Computed values

According to r²SCAN, KSr(BH4)3 (Pna2_1) has a vibrational frequency with the highest IR intensity of 2391 cm^-1, an IR intensity of the most intense mode of 687 km/mol, a total intensity of the IR-active modes of 5595 km/mol and a max. polar LO freq. of 2451 cm^-1.

According to r²SCAN, AlTaO4 (Pnc2) has a vibrational frequency with the highest IR intensity of 330 cm^-1, an IR intensity of the most intense mode of 1177 km/mol, a total intensity of the IR-active modes of 7038 km/mol and a max. polar LO freq. of 888 cm^-1.

At the r²SCAN level, BaLa2In2O7 (P4_2/mnm) shows a vibrational frequency with the highest IR intensity of 260 cm^-1, an IR intensity of the most intense mode of 1609 km/mol, a total intensity of the IR-active modes of 9714 km/mol and a max. polar LO freq. of 667 cm^-1.

At the r²SCAN level, LaSeF (P63/mmc) shows a vibrational frequency with the highest IR intensity of 292 cm^-1, an IR intensity of the most intense mode of 542 km/mol, a total intensity of the IR-active modes of 1181 km/mol and a max. polar LO freq. of 365 cm^-1.

According to r²SCAN, BaCaLaSbO6 (P-1) has a vibrational frequency with the highest IR intensity of 603 cm^-1, an IR intensity of the most intense mode of 1140 km/mol, a total intensity of the IR-active modes of 8409 km/mol and a max. polar LO freq. of 715 cm^-1.

According to r2SCAN+U+rVV10 and HSE06, CsTiBr3 (C2/m) has a vibrational frequency with the highest IR intensity of 199 cm^-1, an IR intensity of the most intense mode of 136 km/mol, a total intensity of the IR-active modes of 391 km/mol and a max. polar LO freq. of 257 cm^-1.

According to r2SCAN+U and HSE06, Ba3Cr2MoO9 (P63/mmc) has a vibrational frequency with the highest IR intensity of 369 cm^-1, an IR intensity of the most intense mode of 4839 km/mol, a total intensity of the IR-active modes of 17696 km/mol and a max. polar LO freq. of 724 cm^-1.

According to r2SCAN+U, CaCo2O4 (Pnma) has a vibrational frequency with the highest IR intensity of 606 cm^-1, an IR intensity of the most intense mode of 980 km/mol, a total intensity of the IR-active modes of 3549 km/mol and a max. polar LO freq. of 704 cm^-1.

According to r²SCAN, Ag2HfF6 (P-62m) has a vibrational frequency with the highest IR intensity of 296 cm^-1, an IR intensity of the most intense mode of 658 km/mol, a total intensity of the IR-active modes of 2035 km/mol and a max. polar LO freq. of 475 cm^-1.

According to r2SCAN+U and HSE06, AlCrF6 (R-3) has a vibrational frequency with the highest IR intensity of 592 cm^-1, an IR intensity of the most intense mode of 1352 km/mol, a total intensity of the IR-active modes of 3182 km/mol and a max. polar LO freq. of 767 cm^-1.

At the r2SCAN and HSE06 level, Gd3NbO7 (Pnma) shows a vibrational frequency with the highest IR intensity of 236 cm^-1, an IR intensity of the most intense mode of 2430 km/mol, a total intensity of the IR-active modes of 13349 km/mol and a max. polar LO freq. of 874 cm^-1.

At the r2SCAN+U and HSE06 level, Na2UF6 (P-3) shows a vibrational frequency with the highest IR intensity of 360 cm^-1, an IR intensity of the most intense mode of 330 km/mol, a total intensity of the IR-active modes of 2246 km/mol and a max. polar LO freq. of 513 cm^-1.

At the r²SCAN level, YHSe (P-6m2) shows a vibrational frequency with the highest IR intensity of 1072 cm^-1, an IR intensity of the most intense mode of 4100 km/mol, a total intensity of the IR-active modes of 4997 km/mol and a max. polar LO freq. of 1190 cm^-1.

According to r2SCAN and PBEsol+U, AuGaCr4S8 (F-43m) has a vibrational frequency with the highest IR intensity of 348 cm^-1, an IR intensity of the most intense mode of 2211 km/mol, a total intensity of the IR-active modes of 3559 km/mol and a max. polar LO freq. of 382 cm^-1.

At the r2SCAN+rVV10 and r2SCAN level, Sr2CaMgSe4 (P2/m) shows a vibrational frequency with the highest IR intensity of 137 cm^-1, an IR intensity of the most intense mode of 425 km/mol, a total intensity of the IR-active modes of 2336 km/mol and a max. polar LO freq. of 272 cm^-1.

According to r²SCAN, spinel MgRh2O4 (Fd-3m) has a vibrational frequency with the highest IR intensity of 514 cm^-1, an IR intensity of the most intense mode of 3136 km/mol, a total intensity of the IR-active modes of 4008 km/mol and a max. polar LO freq. of 645 cm^-1.

At the r²SCAN level, BaGe2P2 (P4_2mc) shows a vibrational frequency with the highest IR intensity of 339 cm^-1, an IR intensity of the most intense mode of 329 km/mol, a total intensity of the IR-active modes of 1758 km/mol and a max. polar LO freq. of 369 cm^-1.

According to r2SCAN+U and HSE06, Mg14CoMnO16 (P4/mmm) has a vibrational frequency with the highest IR intensity of 390 cm^-1, an IR intensity of the most intense mode of 8503 km/mol, a total intensity of the IR-active modes of 19327 km/mol and a max. polar LO freq. of 705 cm^-1.

At the r²SCAN level, BaSr2MgSi2O8 (P-3m1) shows a vibrational frequency with the highest IR intensity of 887 cm^-1, an IR intensity of the most intense mode of 2705 km/mol, a total intensity of the IR-active modes of 8846 km/mol and a max. polar LO freq. of 1078 cm^-1.

According to r2SCAN+U and HSE06, MgMnO2 (R-3m) has a vibrational frequency with the highest IR intensity of 342 cm^-1, an IR intensity of the most intense mode of 1511 km/mol, a total intensity of the IR-active modes of 2599 km/mol and a max. polar LO freq. of 652 cm^-1.

According to r2SCAN and PBEsol+U, Sr3Ag2Fe2O5Se2 (I4/mmm) has a vibrational frequency with the highest IR intensity of 229 cm^-1, an IR intensity of the most intense mode of 2758 km/mol, a total intensity of the IR-active modes of 10597 km/mol and a max. polar LO freq. of 768 cm^-1.

According to r²SCAN, Ag2PdP2O7 (C2/c) has a vibrational frequency with the highest IR intensity of 999 cm^-1, an IR intensity of the most intense mode of 2493 km/mol, a total intensity of the IR-active modes of 7509 km/mol and a max. polar LO freq. of 1183 cm^-1.

According to r2SCAN+rVV10 and HSE06, AgNb2F12 (P-1) has a vibrational frequency with the highest IR intensity of 596 cm^-1, an IR intensity of the most intense mode of 995 km/mol, a total intensity of the IR-active modes of 5418 km/mol and a max. polar LO freq. of 757 cm^-1.

According to r²SCAN, BaSnV2O8 (C2/m) has a vibrational frequency with the highest IR intensity of 751 cm^-1, an IR intensity of the most intense mode of 3257 km/mol, a total intensity of the IR-active modes of 9920 km/mol and a max. polar LO freq. of 993 cm^-1.